First-principles data

| Formula | Space group | System | Theory | Remark | Result |
|---|---|---|---|---|---|
| hexagonal Os | P6_3/mmc | isolated 1.08 nm thick (0001) slab, 5 atomic layers thick, top surface covered by an ordered nitrogen overlayer at 7.7 atoms nm⁻², T = 300 K, current ∥ [11-20] | RPBE on rescaled r2SCAN geometries | not checked against measurements | ballistic conductance per width 15.1 G₀/nm; ballistic conductance per cross-sectional area 1.08 ×10¹⁵ S/m²; ratio to the bulk's ballistic conductance per area 0.920; ratio to the bulk's conductivity (at the same constant relaxation time) 0.604; ratio to the clean film's ballistic conductance (along the same crystal direction) 0.691 |
| MoP | P-6m2 | free-standing 3.02 nm thick (0001) film, 19 atomic layers, both faces Mo-terminated, with 5.5 F atoms/nm² adsorbed in an ordered layer on the top face, 300 K, current along [11-20] | RPBE on rescaled r2SCAN geometries | not checked against measurements | ballistic conductance per width 21.4 G₀/nm; ballistic conductance per cross-sectional area 0.546 ×10¹⁵ S/m²; ratio to the bulk's ballistic conductance per area 0.903; ratio to the bulk's conductivity (at the same constant relaxation time) 0.574; ratio to the clean film's ballistic conductance (along the same crystal direction) 0.918 |
| IrSi | Pnma | free-standing 1.94 nm thick (100) film, 21 atomic layers, both faces Si-terminated and cut 1.00 Å above the next Ir layer, 300 K, current along [001] | RPBE on rescaled r2SCAN geometries | not checked against measurements | ballistic conductance per width (Fermi level shifted by -0.2 eV) 10.6 G₀/nm; ballistic conductance per width (Fermi level shifted by -0.1 eV) 9.83 G₀/nm; ballistic conductance per width (Fermi level shifted by +0.1 eV) 9.71 G₀/nm; ballistic conductance per width (Fermi level shifted by +0.2 eV) 9.94 G₀/nm |
| cubic AlNb3 | Pm-3n | isolated 0.98 nm thick (100) slab, thickness: 7 atomic layers, termination: Al/Nb on each face, T = 300 K, J ∥ more conductive in-plane <100> axis | r2SCAN | not checked against measurements; magnetic here, unlike the bulk, perhaps spuriously; functionals differ widely on its moments | ballistic conductance per width 5.03 G₀/nm; ballistic conductance per cross-sectional area 0.399 ×10¹⁵ S/m²; ratio to the bulk's ballistic conductance per area 0.414; ratio to the bulk's conductivity (at the same constant relaxation time) 0.283; share of the ballistic conductance in the majority spin channel 54 % |
| tetragonal Al2Cu | I4/mcm | isolated 1.1 nm thick (100) slab, ordered oxygen adsorption at 3.5 atoms/nm² on the upper face of a slab of 11 atomic planes, each side ending in Al initially 1.09 Å from the Al plane beneath, conduction along [001] at 300 K | r2SCAN | not checked against measurements; partly reconstructed from the ideal cut | ballistic conductance per width (Fermi level shifted by -0.2 eV) 7.07 G₀/nm; ballistic conductance per width (Fermi level shifted by -0.1 eV) 7.05 G₀/nm; ballistic conductance per width (Fermi level shifted by +0.1 eV) 6.81 G₀/nm; ballistic conductance per width (Fermi level shifted by +0.2 eV) 7.06 G₀/nm |
| Ti | P63/mmc | free-standing 1.16 nm thick (0001) film, 5 atomic layers, 300 K, current along [1-100] | PBEsol on rescaled r2SCAN geometries | not checked against measurements; functionals differ widely on its moments | ballistic conductance per width 13.8 G₀/nm; ballistic conductance per cross-sectional area 0.932 ×10¹⁵ S/m²; ratio to the bulk's ballistic conductance per area 1.48; ratio to the bulk's conductivity (at the same constant relaxation time) 1.33 |
| Cu3Al | Pmmn | free-standing 0.89 nm thick (001) film, with the a axis shorter than b, 8 atomic layers, both faces Al/Cu-terminated and cut 0.77 Å above the next Cu layer, 300 K, current along [010] | RPBE on rescaled r2SCAN geometries | not checked against measurements | ballistic conductance per width 9.37 G₀/nm; ballistic conductance per cross-sectional area 0.793 ×10¹⁵ S/m²; ratio to the bulk's ballistic conductance per area 0.832; ratio to the bulk's conductivity (at the same constant relaxation time) 0.785 |
| cubic TaN | Fm-3m | isolated 1.09 nm thick (110) slab, 7-layer slab at 300 K, current in the [1-10] direction | PBEsol on rescaled r2SCAN geometries | not checked against measurements | ballistic conductance per width (Fermi level shifted by -0.2 eV) 9.60 G₀/nm; ballistic conductance per width (Fermi level shifted by -0.1 eV) 10.4 G₀/nm; ballistic conductance per width (Fermi level shifted by +0.1 eV) 9.16 G₀/nm; ballistic conductance per width (Fermi level shifted by +0.2 eV) 9.14 G₀/nm |
| cubic Ni | Fm-3m | isolated 3 nm thick (111) slab, 15-layer slab at 300 K, current in the [10-1] direction | RPBE on rescaled PBEsol geometries | not checked against measurements | ballistic conductance per width 60.0 G₀/nm; ballistic conductance per cross-sectional area 1.51 ×10¹⁵ S/m²; ratio to the bulk's ballistic conductance per area 0.867; ratio to the bulk's conductivity (at the same constant relaxation time) 0.846; share of the ballistic conductance in the majority spin channel 33 % |
| orthorhombic NiSi | Pnma | isolated 1.11 nm thick (001) slab, 16-atomic-layer slab, both surfaces Si-terminated, unrelaxed spacing of 0.59 Å to the subsurface Ni layer, ordered H adlayer (5.9 atoms/nm²) on the top surface, T = 300 K, transport along [010] | RPBE on rescaled r2SCAN geometries | not checked against measurements | ballistic conductance per width (Fermi level shifted by -0.2 eV) 8.09 G₀/nm; ballistic conductance per width (Fermi level shifted by -0.1 eV) 8.01 G₀/nm; ballistic conductance per width (Fermi level shifted by +0.1 eV) 7.43 G₀/nm; ballistic conductance per width (Fermi level shifted by +0.2 eV) 6.85 G₀/nm |
| tetragonal NbAs | I4_1md | isolated 0.69 nm thick (100) slab, 4 atomic layers thick, top surface covered by an ordered nitrogen overlayer at 2.4 atoms nm⁻², T = 300 K, current ∥ [001] | PBEsol + non-self-consistent spin-orbit coupling on rescaled r2SCAN geometries | not checked against measurements; functionals differ widely on its moments; run without spin, though it may be magnetic | ballistic conductance per width (Fermi level shifted by -0.2 eV) 1.13 G₀/nm; ballistic conductance per width (Fermi level shifted by -0.1 eV) 0.877 G₀/nm; ballistic conductance per width (Fermi level shifted by +0.1 eV) 0.880 G₀/nm; ballistic conductance per width (Fermi level shifted by +0.2 eV) 1.39 G₀/nm |
| W | Im-3m | free-standing 1.12 nm thick (110) film, 5 atomic layers, with 7 Cl atoms/nm² adsorbed in an ordered layer on the top face, 300 K, current along [001] | PBEsol on rescaled r2SCAN geometries | not checked against measurements; the adsorbed atoms are so close that they probably repel and overlap | ballistic conductance per width (Fermi level shifted by -0.2 eV) 12.8 G₀/nm; ballistic conductance per width (Fermi level shifted by -0.1 eV) 12.1 G₀/nm; ballistic conductance per width (Fermi level shifted by +0.1 eV) 12.7 G₀/nm; ballistic conductance per width (Fermi level shifted by +0.2 eV) 14.3 G₀/nm |